DFT results

1. LaMg4Cu2 in P4_2/mnm: r2SCAN interband ε2 at 3 eV 7.7, interband ε2 at 5 eV 4.1
2. Sc3TiRu4 in R-3m: r2SCAN interband ε2 at 0.5 eV 29, interband ε2 at 0.75 eV 16, interband ε2 at 1 eV 6.3, interband ε2 at 1.25 eV 3.6, interband ε2 at 1.5 eV 7.5, interband ε2 at 2 eV 17